4H-SiC (P6₃mc, No. 186), Al_Si–B_Si, 4H polytype, charge -1, spin 1/2, on the hexagonal site of Si and the quasi-cubic site of Si, about Cs symmetry, nucleus: C with 3 Si at 1.86 Å, with the most spin by r²SCAN on HSE06 geometries -> spin density integrated over the atom's Voronoi cell 0.605 electrons
SiHCl3 adsorbed on Co/Si-terminated CoSi(100) precovered with 13.7 Si per nm², 1.17 nm² cell by optB88-vdW//rev-vdW-DF2 (remark: the same calculation in rev-vdW-DF2 missed its lab check on clean surfaces) -> Ead (negative = bound) -0.56 eV
non-crystalline In-Zn oxide of metal composition In:Zn = 1:1, O atom (neighbours Zn at 1.90 Å (which has 4 O), Zn at 1.95 Å (4 O), Zn at 1.99 Å (4 O), In at 2.25 Å (5 O); 2.86 Å from the defect) at interstitial H (charge -1; as H on metal; nearest metals In at 1.8 Å, In at 2.7 Å, Zn at 2.9 Å, In at 2.9 Å and Zn at 3.5 Å) by r²SCAN ΔSCF (remark: not checked against measurements; a learned potential made the glass; the structure isn't a minimum in HSE06; usually not the lowest form at this charge; without the cell's charged background, about 0.2 eV higher per unit of positive charge) -> EB(O 1s) − ⟨EB(O 1s, defect-free film)⟩ -0.06 eV
amorphous CaMgSi₂O₆ network, reaction Ca-O + HF → Ca-F + H-O of one molecule with one Ca-O bond, one reaction site selected for a low transition state, bond length 2.31 Å, 6 O on the attacked Ca, 1 Si and 2 Ca on the leaving O, angles to that bond at O of 108° and 132° by r²SCAN+rVV10 (remark: this method missed its lab check on reaction energies; a learned potential made the glass; other bonds change too; the search is unsure in glasses with a metal; the molecule falls apart with no barrier; the attacked bond doesn't fully break) -> ΔEr with respect to the isolated gas molecule and the empty glass host (exothermic if < 0) -1.70 eV
the reaction H2* + Cl* → HCl* + H* on Si-terminated CoSi2(111) precovered with 9.9 Cl per nm², 1.12 nm² cell by r²SCAN+rVV10//rev-vdW-DF2 (remark: the same calculation in rev-vdW-DF2 missed its lab check on clean surfaces' barriers; the layer has a lower arrangement that the search missed; the barrier may be too high, as the path starts above the reactants' lowest state; may include a further rebuilding of the surface; it binds differently on the clean surface) -> difference in gas-referenced transition-state energy between the covered and clean surfaces (covered − clean) 1.73 eV
bixbyite In₂O₃, Mo_In–N_O, charge +1, spin 1/2, on the In site with 6 O at a mean 2.19 Å, about C1 symmetry, nucleus: O with 1 Mo at 2.00 Å and 3 In at 2.27 Å, 2.0 Å from the atom with the most spin by HSE06 -> oxygen-17 hyperfine interaction tensor eigenvalue closest to zero 2.91 MHz, oxygen-17 hyperfine interaction tensor eigenvalue with the middle absolute value 4.02 MHz, largest-magnitude principal value of the ¹⁷O hyperfine tensor -14.8 MHz, core contribution to the ¹⁷O Fermi contact term 3.69 MHz
reaction MeCpH* → (MeCp)* + H* on Si-terminated HfSi(210) (axes b < c < a), MeCpH: 1-methylcyclopentadiene by harmonic transition-state theory on optB88-vdW//rev-vdW-DF2 (remark: the same calculation in rev-vdW-DF2 missed its lab check on barriers; the saddle is mainly another motion than the bond's breaking) -> log₁₀ of the forward rate constant kf (s⁻¹) at 200 °C 7.8, log₁₀ of the forward rate constant kf (s⁻¹) at 300 °C 8.8, log₁₀ of the forward rate constant kf (s⁻¹) at 400 °C 9.5, base-10 logarithm of the per-site reverse rate constant in s⁻¹ at 300 °C and unit coverages 1.9, log10 of the reactive uptake coefficient per gas-surface collision at T = 300 °C 0.0
amorphous HfOF2, reaction Hf(HCOO)4* → Hf vacancy + Hf(HCOO)4(g) at a top Hf atom (originally bonded to 6 F), 1.39 nm² cell by ωB97M-V//r²SCAN+rVV10 (remark: not checked against measurements; one site of one small amorphous model) -> energy change on desorption of the etch product 4.57 eV
ZB GaAs, Ga_As–Te_As, most stable configuration of each charge state by HSE06 (remark: the spin is unsure) -> Fermi level above EV at which the stable charge state changes between +1 and 0, for a hydrostatic volume change of -1.5% 0.245 eV, Fermi level above EV at which the stable charge state changes between +1 and 0, for a hydrostatic volume change of +1.5% 0.299 eV, charge transition level ε(+1/0) relative to the VBM at +2% biaxial strain in the (001) plane, most favorable defect orientation 0.181 eV, Fermi level above EV at which the stable charge state changes between +1 and 0, for the lowest-energy defect orientation at -1% strain under uniaxial stress along [110] 0.228 eV, Fermi level above EV at which the stable charge state changes between +1 and 0, for the lowest-energy defect orientation at +1% strain under uniaxial stress along [110] 0.254 eV
H₃PO₄-mediated cleavage of the Si–N bond in the Si-rich SiN_x cluster Si(SiH₃)₃–NHSiH₃ in aqueous solution, reactants plus 3 explicit H2O, etchant conc. 1 M, direct non-adduct route by LC-ωPBE-D3(BJ)/SMD//B3LYP-D4 (remark: this method missed its lab check; rough, as its top isn't a saddle; ωB97M-V's Si-N barriers are far below those from measured etch rates) -> free energy of activation ΔG_act (25 °C, max. rise from reactants or any prior minimum) 52.4 kJ/mol, log10(k_Eyring/s⁻¹) per bond at 25 °C with 1 mol/L etchant 3.6
homogeneous gas reaction in which RuOF₄ and Al(C₂H₅)₃ swap ligands to yield RuO(C₂H₅)F₃ and Al(C₂H₅)₂F by PBE0-D3(BJ)//ωB97X-D3(BJ) (remark: not checked against measurements) -> H(products) − H(reactants) at 298 K -260.6 kJ/mol
the reaction TiI4* → TiI3* + I* on Al-terminated γ-TiAl(110) precovered with 8.8 H per nm², 1.37 nm² cell by optB88-vdW//rev-vdW-DF2 (remark: the same calculation in rev-vdW-DF2 missed its lab check on clean surfaces' barriers; it binds differently on the clean surface; DFT didn't follow the whole path; the clean surface's value is doubtful) -> difference in gas-referenced transition-state energy between the covered and clean surfaces (covered − clean) -1.68 eV
amorphous mixed oxide of indium, gallium and zinc in the atomic proportions 1:3:6, Zn atom (bonded to 4 O and 1 H; to 4 O without the defect; 2.11 Å from the defect) at interstitial H (charge -1; as H on metal; nearest metals Zn at 1.7 Å, Ga at 1.9 Å, Zn at 2.1 Å, Ga at 2.4 Å and Zn at 2.9 Å) by HSE06 on r²SCAN geometries (remark: such values missed their lab check; a learned potential made the glass; usually not the lowest form at this charge) -> C_Q(⁶⁷Zn) -16.1 MHz
Pt₂Si (I4/mmm, No. 139), freestanding 1.32 nm (101) film, slab of 12 atomic layers cleaved to leave Pt 0.82 Å above the underlying Si plane on each face by PBEsol on rescaled r²SCAN geometries -> density of states at the Fermi level 0.342 states/(eV atom)
single Ar atom inserted into amorphous Ru₅₀Ta₅₀, in one cell, at the most stable site, with nearby atoms Ru 2.44, Ru 2.67, Ta 2.67, Ru 2.75, Ta 2.75, Ta 2.77 Å away by r2SCAN (remark: a most stable site has a host atom moved to another place, and a lower one may have been missed; a learned potential made the glass) -> Ar net atomic charge (Bader partitioning) -0.24 e, approximate partial molar volume of argon (per atom) 22.0 Å³, maximum atomic displacement in the host (occurring for Ru) 1.53 angstrom
aqueous [Ba(HPO4)(H2O)7], distorted dodecahedral, singlet, ligand bound by 1 phosphoryl O, protonated at phosphoryl O; ligand, in any protonation state: phosphate by ωB97M-V/SMD//B3LYP-D4 with no outer waters -> HOMO energy level (E_HOMO) -9.421 eV, lowest unoccupied molecular orbital (LUMO) energy (state may be diffuse) 0.308 eV, solvation free energy (continuum model) -380.4 kJ/mol, electric dipole moment 31.59 D
GaN(0001), with three F for every four top Ga atoms, recoil ejection of Ga from the surface, kick along the outward normal to the Ga atom, which has 3 Ga-N and 2 Ga-F bonds to the surface and lies 1.78 Å below the highest atom, 1.05 nm² cell at 0 K by r²SCAN molecular dynamics (remark: not checked against measurements; it passes close to another atom) -> minimum recoil kinetic energy needed to escape the surface 14.3 eV, ratio of the recoil energy threshold to the removal energy with atoms held fixed 1.36
a-SiO₂ slab with a surface OH concentration of 4.1 per nm², reaction O-H* + O-Pd(acac)* → (O)2Pd* + Hacac (later ligand exchange; following O-H* + Pd(acac)2 → O-Pd(acac)* + Hacac; the grafted Pd is bonded to one O and one OH of the surface), 1.45 nm² surface cell by transition-state theory on HSE06-D3(BJ)//r²SCAN+rVV10 with a ωB97M-V cluster correction (remark: r2SCAN+rVV10 missed its lab check on barriers; may be largely strain; one patch of a glass that a learned potential made; the products lie above the transition state) -> log10 of the forward rate constant in s⁻¹ from the reactant state at 100 °C -0.6, log10 of the forward rate constant in s⁻¹ from the reactant state at 200 °C 2.2, log10 of the forward rate constant in s⁻¹ from the reactant state at 300 °C 4.1, log10 of the forward rate constant in s⁻¹ from the reactant state at 400 °C 5.4
hydroxylated monoclinic HfO2(-111), with 2.3 terminal OH and 2.3 bridging OH per nm², reaction O-InMe2* + H2O → O-InMe(OH)* + CH4 (co-reactant's ligand exchange; following O-H* + InMe3 → O-InMe2* + CH4; the grafted In is bonded to one O and one OH of the surface), 1.31 nm² cell by r²SCAN+rVV10 -> zero-point vibrational energy (ZPVE) correction to the barrier from the adsorbed state -0.11 eV, ZPE correction to the TS energy (relative to separated reactants) 0.00 eV, ZPE correction to the pre-reaction adsorption energy 0.11 eV, zero-point energy correction to the reaction energy (separated reactants to separated products) 0.07 eV
amorphous In-Ga-Zn oxide (In:Ga:Zn = 1:1:2), O atom (bonded to 1 Ga and 3 Zn at 1.87 to 2.06 Å), defect-free, quenched sample 7 by r²SCAN with semicore states (remark: such values missed their lab check; a learned potential made the glass) -> ¹⁷O quadrupole coupling constant (C_Q) -2.90 MHz
non-crystalline Ga-Zn oxide of metal composition Ga:Zn = 2:1, O atom (bonded to 2 Ga and 1 Zn; 3.91 Å from the defect) at interstitial H (charge +1; as a hydroxyl; nearest metals Zn at 2.3 Å, Ga at 2.4 Å, Zn at 2.8 Å, Ga at 3.0 Å and Ga at 3.1 Å) by LAK on r²SCAN geometries (remark: such values missed their lab check; a learned potential made the glass) -> ¹⁷O quadrupole coupling constant (C_Q) 4.97 MHz
Li on Ti's site in amorphous TiB2, mean over sites by r2SCAN (remark: not checked against measurements; a learned potential made the glass; other atoms move most in some hops; some hops end in hardly any well; sites were chosen for an easy hop of the host's atom) -> barrier to jump into a neighbouring Ti vacancy 0.58 eV, difference in vacancy-mediated diffusion activation energy from Ti self-diffusion, taken as barrier difference less vacancy binding energy -1.14 eV
clean AlN(0001)-(2×2) surface with Al adatoms, reaction Al(CH3)3(g) → Al(CH3)2* + CH3* (dissociative adsorption; Al(CH3)2 goes to the Al rest atom and CH3 to the Al adatom) at an adatom and the nearest rest atom (bare Al and bare Al), 1.00 nm² surface cell by r²SCAN+rVV10 (remark: not checked against measurements) -> pre-reaction adsorption energy (negative = energetically favorable) -2.11 eV
the reaction SiH2Cl2* → SiHCl2* + H* on Si-terminated C54-TiSi2(111) precovered with 4.4 CH3CH(CH3)O per nm², 1.36 nm² cell by rev-vdW-DF2 (remark: not checked against measurements; the surface itself rearranges; the layer rearranges into a lower form than its reference; an adsorbed state may be short-lived; the layer rearranges into a higher form than its reference, and a lower one may exist; the layer has a lower arrangement that the search missed; the search may have missed a lower arrangement of the layer) -> surface reaction energy ΔE, each adsorbate in its own cell 0.44 eV